With GGA-PBEsol, we obtain for a Cd-on-Ga substitution (Cd_Ga) in Ga2Al (space group P4/mmm, #123) (1 of 36 replaced) a density of states within about 0.4 eV of the Fermi level of 0.386 states/eV per atom.

Calculations on a neutral Zr vacancy in Hf3ZrC4 (space group Pm-3m) (32-atom cell) with HSE06 (remark: doubtful: the cell's symmetry or starting geometry may have kept it from a lower structure) yield a density of states within about 0.4 eV of the Fermi level of 0.188 states/eV per atom.

With GGA-PBEsol, we obtain for a Rh-on-Co substitution (Rh_Co) (site 2 of 4) in TaNb2MoCo8 (space group P3m1, #156) (1 of 24 replaced) a lattice constant a of 4.690 Å, a lattice constant c of 7.683 Å, a mean distance from the doped site to its 6 nearest neighbours of 2.425 Å and a change in volume per atom of 1.001 %.

Calculations on the (110) surface of MgAuIn (space group F-43m) (11.4 Å film) with r2SCAN+SOC yield a surface energy of 0.89 J/m².